Within PET-OMat-S (machine-learned potential), Sr₂CaCoS₆ in P2₁/c (remark: without LO-TO splitting) is found to have a top optical phonon of 378 cm⁻¹. MnGa2Al6 in P-62c was studied in SCAN (remark: doubtful: it includes the strain energy of another functional's geometry), where its energy of formation equals -0.01 eV per atom. NbV₄Co in F4̄3m was studied in GAM, where its computed band gap equals 0.00 eV. RbNaRhF₆ in P312 was studied in WC (remark: doubtful: it includes the strain energy of another functional's geometry), where its energy of formation equals -2.14 eV per atom. Ru₂Ir₉Co in P4/mmm (-0.5% (100) biaxial strain) was studied in DFT (r2SCAN), where its density of states within about 0.4 eV of the Fermi level equals 0.892 states/eV per atom and its spin polarisation near the Fermi level equals -2.32 %. Within PET-OMAD-S (machine-learned potential), CuBSSe in Cc is found to have a bulk modulus of 109 GPa. Within SevenNet-0 (machine-learned potential), K2TcFCl5 in I4mm (remark: without LO-TO splitting) is found to have a top optical phonon of 485 cm⁻¹. LaScAl2O6 in R32 was studied in DFT (PBEsol), where its energy of formation equals -3.33 eV per atom.